Computed values

Compound, Symmetry, System, Method, Result
BaNi2Ge, P63/mmc, "arsenic incorporated on the germanium sublattice, 1 out of 8", HISS, electronic density of states near the Fermi level (within about 0.4 eV) 0.480 states/eV per atom
CaMgZn2Al2, P-3m1, -, r2SCAN+D3(BJ)-ATM, electronic density of states near the Fermi level (within about 0.4 eV) 0.346 states/eV per atom
SrPd2Al, R-3m, -, DFT (r2SCAN), electronic density of states near the Fermi level (within about 0.4 eV) 0.414 states/eV per atom
Sc4AuCu2Ga, R-3m, -, DFT-PBEsol, electronic density of states near the Fermi level (within about 0.4 eV) 0.766 states/eV per atom
BaPd4Bi2, P42/mnm, "Sn substituting for Bi, 1 in 8", hybrid DFT (HSE06), electronic density of states near the Fermi level (within about 0.4 eV) 0.422 states/eV per atom
NbAu2, P6/mmm, "cadmium incorporated on the gold sublattice, 1 out of 18", hybrid DFT (HSE06), electronic density of states near the Fermi level (within about 0.4 eV) 0.300 states/eV per atom
Sr2HfAlO6, Fm-3m, "Ca substituting for Sr, 1 in 8", DFT (r2SCAN), electronic density of states near the Fermi level (within about 0.4 eV) 0.493 states/eV per atom
Ta, P63/mmc, -, BEEF-vdW, electronic density of states near the Fermi level (within about 0.4 eV) 0.764 states/eV per atom
MgCuP, P63/mmc, -, DFT-PBEsol, electronic density of states near the Fermi level (within about 0.4 eV) 0.125 states/eV per atom; G_Hill 30.91 GPa; polycrystalline Young's modulus (Hill) 83.28 GPa; elastic constant C11 200.0 GPa; elastic constant C12 110.9 GPa; elastic constant C13 44.13 GPa
Y2PtSi, Amm2, "neutral silicon vacancy, 24-atom simulation cell", GAM, electronic density of states near the Fermi level (within about 0.4 eV) 0.731 states/eV per atom
HfCuGaAl, Pmmm, -, r2SCAN+SOC, electronic density of states near the Fermi level (within about 0.4 eV) 0.333 states/eV per atom
Ca2MgGa3Al4, P-4m2, "neutral aluminum-on-calcium antisite defect, 30-atom simulation cell", hybrid DFT (HSE06), electronic density of states near the Fermi level (within about 0.4 eV) 0.246 states/eV per atom
SnPtGe, F-43m, -, HSEsol, electronic density of states near the Fermi level (within about 0.4 eV) 0.333 states/eV per atom
PtAgCu2, P4/mmm, "lithium incorporated on the silver sublattice, 1 out of 8", EV93, electronic density of states near the Fermi level (within about 0.4 eV) 0.406 states/eV per atom
L12 TaCo3, Pm-3m, "Re substituting for Ta, 1 in 8", DFT (LDA), electronic density of states near the Fermi level (within about 0.4 eV) 1.034 states/eV per atom
Y4Rh3Au, P4/mmm, "neutral yttrium vacancy (14-fold site), 32-atom simulation cell", DFT-PBEsol, electronic density of states near the Fermi level (within about 0.4 eV) 0.555 states/eV per atom